First-principles data

Task: estimate the r²SCAN-D4//PBE0-D3(BJ) result for the gas-phase reaction [AlEt3]2 → 2 AlEt3.
Answer: dissociation enthalpy at 298 K 101.9 kJ/mol

Q: What does ωB97M-V/C-PCM//B3LYP-D4 give for the aqueous cleavage of the Si-N bond of Si(NH2)3-N(SiH3)2 (a cluster model of silicon nitride) by NH2OH (by its O) (3 added explicit waters, c(etchant) = 1 mol/L, along the associative path) (remark: this method missed its lab check; the change with temperature is unreliable; ωB97M-V's Si-N barriers are far below those from measured etch rates)?
A: The log10 of the Eyring rate per bond in s⁻¹ (80 °C, 1 mol/L of etchant) is -1.4.

Q: What does optB88-vdW//rev-vdW-DF2 give for the reaction Ti(CH3NCH2)(N(CH3)2)Cl2* → Ti(N(CH3)2)Cl2* + CH3NCH2* on N/Ti-terminated TiN(100) (remark: the same calculation in rev-vdW-DF2 missed its lab check)?
A: The activation barrier from the adsorbed reactant is 1.08 eV.

Task: estimate the harmonic transition-state theory on r²SCAN+rVV10//rev-vdW-DF2 result for CH3N(CH2)CHCHN(CH2)CH2* -> CH3N(CH)CHCHN(CH2)CH2* + H* on δ-Ni2Si(100) with Ni termination, in the b < a < c setting (remark: the same calculation in rev-vdW-DF2 missed its lab check on barriers).
Answer: log10 of the forward rate constant in s⁻¹ (200 °C) 4.9, log10 of the forward rate constant in s⁻¹ (300 °C) 6.3, log10 of the forward rate constant in s⁻¹ (400 °C) 7.3 and log10 of the backward rate constant in s⁻¹ (300 °C, per site at unit coverages) 8.9

Q: What does HSE06 on r²SCAN geometries give for an O atom (bonded to 3 In and 1 Zn; 3.74 Å from the defect) at interstitial H (charge +1; as a hydroxyl; nearest metals Zn at 2.3 Å, In at 2.6 Å, In at 2.6 Å, Zn at 2.6 Å and In at 3.0 Å) in a-InGaZnO (In:Ga:Zn = 4:2:3) (remark: such values missed their lab check; a learned potential made the glass; the structure isn't a minimum in HSE06; includes a lasting rearrangement of the glass)?
A: The quadrupole coupling C_Q of ¹⁷O is 2.54 MHz.

Q: What does r2SCAN give for Ge (Fd-3m, No. 227) ([111] tensile deformation with full transverse and shear relaxation)?
A: The Young's modulus (at small strain) is 152 GPa.

Task: estimate the r²SCAN+rVV10 result for a single Cu adatom on bare rutile TiO2(110) (remark: this method missed its lab check on barriers; the program warned about an electronic state; may depend on the cell and k-mesh; depends on the slab's thickness).
Answer: hopping diffusion barrier in the second easiest direction 1.320 eV

Task: estimate the r²SCAN+rVV10 result for a pseudomorphic Rh film on the bare ZrN(100) surface (remark: this method missed its lab check on wetting).
Answer: energy per atom to add monolayer 1 from the unstrained bulk metal (negative if it wets) 0.82 eV, energy per atom to add monolayer 2 from the unstrained bulk metal 0.49 eV, energy per atom to add monolayer 3 from the unstrained bulk metal -0.26 eV, change in surface energy from the first monolayer, against the bulk metal 1.25 J/m² and binding energy per atom of the first monolayer against free atoms (positive if bound) 4.97 eV

Q: What does TASK on r²SCAN geometries give for 7.6×10²⁰ cm⁻³ In-doped SiC (polytype 3C, F-43m, C-site dopant fraction 1.56%) (neutral dopants on a regular lattice, r2SCAN cell of the dopant-free crystal, SOC off) (remark: not checked against measurements)?
A: The shift of the valence band edge on doping (aligned at the host's cores) is -0.116 eV, the spectral weight kept by the valence band edge is 87 %, the share of the valence band edge on In is 0.6 %, the spin splitting of the valence band edge (minority minus majority) is 0.010 eV, the shift of the conduction band edge on doping (aligned at the host's cores) is -0.001 eV and the spectral weight kept by the conduction band edge is 96 %.

Task: estimate the r²SCAN+rVV10//rev-vdW-DF2 result for Pd2N (Pnnm, No. 58) (remark: not checked against measurements; counts from a falsely ferromagnetic state of an element; has imaginary modes).
Answer: harmonic free energy of formation at 200 °C (from solid Pd and N2 gas at 1 bar) 0.660 eV/atom, harmonic free energy of formation at 300 °C (from solid Pd and N2 gas at 1 bar) 0.677 eV/atom and harmonic free energy of formation at 400 °C (from solid Pd and N2 gas at 1 bar) 0.694 eV/atom

Task: estimate the RPBE result for Mn at the coincidence-site interface formed by joining Cu(111) to Ti(0001) (A = 0.66 nm² per solute, coincidence lattice of 4:3 surface meshes, azimuthal rotation 30°, Ti strained by -0.6% and -0.6%) (remark: not checked against measurements; an idealized interface, with no sites tried inside the Ti).
Answer: segregation energy from a substitutional site in bulk Cu (negative if bound) (most stable site) -0.04 eV

Q: What does LDA give for charge-compensated Gd/Sc co-doped polar orthorhombic HfO2 (Pca2_1) with Gd on 6.25% and Sc on 6.25% of cation sites and vacancies on 3.12% of O sites (relaxed lattice parameters and positions (zero stress), one Hf28Gd2Sc2O62 SQS, no configurational averaging) (remark: not checked against measurements)?
A: The mean optical permittivity is 5.06.

Task: estimate the LDA result for Ce-substituted Pca2₁ ZrO2, 6.25% of cation sites ((111) film with εxx = εyy = +2% in the film plane, one Zr30Ce2O64 SQS supercell, homogeneous reversal via space group Pbcm, O atoms traversing the cation planes) (remark: not checked against measurements).
Answer: switching barrier 150.3 meV per formula unit, energy of the reversed state relative to the start, with the dopants left in place -6.0 meV per formula unit and spontaneous polarization (half the charge switched along c) 71.8 μC/cm²

Q: What does PBEsol give for HfN (Fm-3m, No. 225) (shear plane (001), shear direction [110], remaining stresses zero) (remark: not checked against measurements)?
A: The engineering shear strain at the peak stress is 29.8 %.

Q: What does PBEsol (partly with r²SCAN force constants) + T-matrix and Boltzmann transport give for W_Si in 4H-SiC (4H polytype, quasi-cubic Si site, charge q = 0, spin moment 2 μB, isotropic average) (remark: the same calculation in r2SCAN missed its lab check; leaves out scattering by the defect's spin or reorientation; from a small supercell, whose images affect the defect strongly)?
A: The lattice thermal conductivity at 300 K (1e17 defects/cm³) is 418 W/(m K), the lattice thermal conductivity at 300 K (1e18 defects/cm³) is 381 W/(m K), the lattice thermal conductivity at 300 K (1e19 defects/cm³) is 281 W/(m K) and the lattice thermal conductivity at 300 K (1e20 defects/cm³) is 125 W/(m K).

Task: estimate the non-spin-polarized r²SCAN+rVV10//rev-vdW-DF2 in VASP result for CH3CHCH2 dissociation into CH2CHCH2 and H on CoSi2(110) (remark: the same calculation in rev-vdW-DF2 missed its lab check; these minima needn't be the lowest).
Answer: forward barrier from the local minimum just before the transition state 0.114 eV and reverse barrier from the local minimum just after the transition state 0.221 eV

Task: estimate the PBEsol result for polar orthorhombic (Pca21) ZrO2 with Gd on 6.25% of the cation sites and compensating vacancies on 1.56% of the O sites (ε_biax = -1%, (111) film, one Zr30Gd2O63 SQS, monodomain, axes: 1 long, 3 along P (P = 0 in fluorite)) (remark: not checked against measurements).
Answer: elastic constant C44 70 GPa, elastic constant C55 75 GPa and elastic constant C66 109 GPa

Task: estimate the r²SCAN+rVV10 on rescaled r²SCAN geometries result for oxygen diffusing interstitially in TiSi2 (Cmcm, No. 63) (remark: not checked against measurements; reaching this path from the most stable site may cost more).
Answer: migration barrier for diffusion in three dimensions (without zero-point energy) 1.12 eV and migration barrier for diffusion in three dimensions (with zero-point energy from r2SCAN) 1.10 eV

Task: estimate the HSE06 (relaxed in HSE06) + transition-state theory with r²SCAN prefactors result for amorphous gallium zinc oxide (Ga:Zn = 5:1 in atomic ratio) with interstitial hydrogen (S7 (174-atom structural model)) (remark: a learned potential made the glass; the activation energy is too high, to judge by measurements).
Answer: log10 of the defect's diffusivity in cm²/s (at 100 °C, Fermi level at the conduction band minimum, with trapping at charge -1) -16.9, log10 of the defect's diffusivity in cm²/s (at 200 °C, Fermi level at the conduction band minimum, with trapping at charge -1) -13.6, log10 of the defect's diffusivity in cm²/s (at 300 °C, Fermi level at the conduction band minimum, with trapping at charge -1) -11.5 and log10 of the defect's diffusivity in cm²/s (at 400 °C, Fermi level at the conduction band minimum, with trapping at charge -1) -10.0

Task: estimate the r²SCAN+rVV10 result for the reaction SiMe2(tBu)(NMe2) → C8H20NSi* + H* (by C-H scission; SiMe2(tBu)(NMe2) = (tert-butyl)(dimethylamino)dimethylsilane) on bare Cu(111) (0.88 nm² cell) (remark: not checked against measurements).
Answer: reaction energy (from the separated reactants to the adsorbed products) -0.26 eV

Q: What does LAK with a full core hole on r²SCAN geometries give for an O atom (of a hydroxyl; neighbours Zn at 1.92 Å (which has 4 O), Zn at 2.01 Å (4 O), In at 2.45 Å (6 O); H at 0.988 Å; 0.99 Å from the defect) at interstitial H (charge +1; as a hydroxyl; nearest metals Zn at 2.3 Å, Zn at 2.5 Å, Ga at 2.5 Å, In at 2.9 Å and Ga at 3.0 Å) in a-InGaZnO (In:Ga:Zn = 1:1:2) (broadening = 1 eV, energy calibrated to expt. ZnO peak) (remark: not checked against measurements; a learned potential made the glass)?
A: The peak cross-section of the O K-edge absorption (1st of 2 peaks) is 1.54 Mb and the peak cross-section of the O K-edge absorption (2nd of 2 peaks) is 0.36 Mb.

Task: estimate the transition-state theory on RPBE//r²SCAN+rVV10 result for the etch step *RuO2 + *O → RuO3(g) (the Ru is an adatom, and takes O from the terrace) on Ru(0001) with 1.0×10¹⁴ O/cm² on its terrace (cell area 1.01 nm²) (remark: not checked against measurements; a higher saddle may lie on the way; its electronic state is in doubt; the products lie above the transition state).
Answer: log10 of the rate constant of crossing the barrier in s⁻¹ (25 °C) -4.9, log10 of the rate constant of crossing the barrier in s⁻¹ (250 °C) 2.9 and log10 of the rate constant of crossing the barrier in s⁻¹ (600 °C) 7.0

Task: estimate the PBEsol result for Cd-substituted ZnO in the layered hexagonal phase, kept flat, with Cd at 33.3% cation-site occupancy (relaxed lattice parameters and positions (zero stress), one Zn32Cd16O48 SQS, no configurational averaging) (remark: not checked against measurements).
Answer: energy relative to the wurtzite phase 99.6 meV per formula unit

Q: What does DLPNO-CCSD(T)/CBS//B3LYP-D4 plus ωB97M-V/SMD solvation give for the aqueous reaction with reactants H2O and Si(OH)3(SiH3) and products Si(OH)4 and SiH4 (un-ionized molecules at 1 M in pure water, without explicit solvation) (remark: checked against only a few measurements)?
A: The Gibbs energy of reaction at 25 °C is -125.7 kJ/mol.

Task: estimate the HSE06-D3(BJ)//r²SCAN+rVV10 result for the reaction O-H* + Ru(tmm)(CO)3 → O-Ru(CO)3(tmm·H)* (Ru(tmm)(CO)3 = tricarbonyl(trimethylenemethane)ruthenium) at a full inhibitor layer of (dimethylamino)trimethylsilane (bound by SiMe3(NMe2) + H* → SiC3H9* + C2H7N; 2.0 per nm²) on β-phase Si3N4(0001) covered by 6.0 OH and 6.0 NH per nm² (supercell area of 1.50 nm²) (remark: not checked against measurements; the slab has a lower form).
Answer: reaction energy (from the separated reactants to the adsorbed products) 1.77 eV

Q: What does r²SCAN+rVV10 with HSE06 band edges give for Zr_In in zinc-blende InAs (best-case growth conditions for incorporation, μ_Zr = -2.44 eV and μ_In = -0.45 eV with the elemental standard states as zero) (remark: not checked against measurements)?
A: The formation energy with Fermi level at valence band top (charge +1) is 1.16 eV and the formation energy with Fermi level in mid gap is 1.38 eV.

Task: estimate the LAK on r²SCAN geometries result for an O atom (bonded to 1 In, 1 Ga and 1 Zn at 1.91 to 2.04 Å) in amorphous InGaZnO4 (cooled at 270 K/ps) (defect-free, quenched sample 3) (remark: such values missed their lab check; a learned potential made the glass).
Answer: quadrupole coupling C_Q of ¹⁷O 5.29 MHz

Q: What does PBEsol ΔSCF on HSE06 geometries give for a Si atom (bonded to 2 O at 1.67 Å, 1 B at 1.94 Å and 1 Ge at 2.42 Å; bonded to the added B; 0.5 Å into the amorphous SiO2 from the interface) at a Si dangling bond (backed by two Si and one Ge, a centre of the Pb family) with B in place of the Si (charge -1; spin moment 1 μB; 1.1 Å into the Si0.5Ge0.5 from the interface) in a stack of SiO2 on Si0.5Ge0.5(001) biaxially strained to the Si lattice constant (remark: atoms' shifts narrowly missed their lab check; one small model of the interface; the alloy is an ordered stand-in; the frozen core made Si's shifts 12% too large in test molecules; includes this model's interface dipole)?
A: The initial-state part of the Si 2p shift (relative to the mean line inside the Si0.5Ge0.5 without the defect) is 0.26 eV and the final-state (screening) part of the Si 2p shift (relative to the mean line inside the Si0.5Ge0.5 without the defect) is 0.72 eV.

Q: What does optB88-vdW//r²SCAN+rVV10 give for the reaction Hf(NEtMe)4 → Hf(NEtMe)3* + NEtMe* (Hf(NEtMe)4 = tetrakis(ethylmethylamido)hafnium) at a full inhibitor layer of acetic acid (bound by AcOH → C2H3O2* + ½ H2; 7.4 per nm²), less one molecule per cell, on clean (110) surface of tungsten (supercell area of 1.48 nm²) (remark: not checked against measurements; from a constrained structure, not a true saddle; the inhibitors move aside, over an unknown barrier)?
A: The transition-state energy (relative to the separated reactants) is 4.42 eV, the activation barrier (from the adsorbed state) is 5.20 eV and the shift of the transition-state energy by the inhibitor (inhibited less uninhibited surface, each at its best site) is 7.10 eV.

Q: What does CCSD(T)//ωB97X-D3(BJ) give for the gas-phase dissociative electron attachment e⁻ + In(O)Me → InO⁻ + CH3 (remark: not checked against measurements)?
A: The thermochemical threshold energy at 0 K is -0.06 eV.

Task: estimate the transition-state theory on rev-vdW-DF2//r²SCAN+rVV10 result for the reaction O-H* + HfCp(NMe2)3 → O-Hf(NMe2)3* + CpH (first ligand exchange) on α-cristobalite SiO2(101) with 4.9 single silanols per nm² (1.63 nm² cell) (remark: r2SCAN+rVV10 missed its lab check on barriers; a higher saddle may lie on the way).
Answer: log10 of the rate constant of crossing the barrier in s⁻¹ (from the adsorbed state, 100 °C) 4.0, log10 of the rate constant of crossing the barrier in s⁻¹ (from the adsorbed state, 200 °C) 5.9, log10 of the rate constant of crossing the barrier in s⁻¹ (from the adsorbed state, 300 °C) 7.1 and log10 of the rate constant of crossing the barrier in s⁻¹ (from the adsorbed state, 400 °C) 8.0

Q: What does r2SCAN give for the Al adatom on the Ca-terminated C15 Al2Ca(100) surface (ideal surface with the energetically preferred termination) (remark: not checked against measurements; uses lower magnetic states in which it wasn't relaxed; this ideal face wouldn't be stable in equilibrium)?
A: The effective formation energy (against the bulk, stoichiometric crystal at 300 °C) is 0.27 eV.